Computed values

crystal & method & remark & adsorption energy relative to the free atom (negative = bound) [eV] \\
\hline
a single Ru adatom on Co(0001) with Pb in a quarter of its top layer & RPBE & the same calculation in r2SCAN+rVV10 missed its lab check on metal adatoms; the adatom is metastable, as it's lower once it enters or rearranges the surface; the added element's arrangement is assumed & -4.327 \\